DFT results

gaseous Ru(CO)4(OH2), name: aquatetracarbonylruthenium by ωB97M-V//ωB97X-D3(BJ) → Ru 4d share of the orbital emptied by vertical ionization 50 %, C 2p share of the orbital emptied by vertical ionization 21 %, O 2p share of the orbital emptied by vertical ionization 15 %, C 2s share of the orbital emptied by vertical ionization 10 %, share of the orbital emptied by vertical ionization that lies outside the free atoms' occupied shells 5 %, root-mean-square radius of the orbital emptied by vertical ionization 1.7 Å
gaseous RuOBr, name: bromooxoruthenium by ωB97M-V//ωB97X-D3(BJ) (remark: a ground state's spin is unsure; lacks the spin-orbit correction) → Ru 4d share of the orbital emptied by vertical ionization 43 %, O 2p share of the orbital emptied by vertical ionization 25 %, Ru 5s share of the orbital emptied by vertical ionization 21 %, Br 4p share of the orbital emptied by vertical ionization 7 %, share of the orbital emptied by vertical ionization that lies outside the free atoms' occupied shells 5 %, root-mean-square radius of the orbital emptied by vertical ionization 1.5 Å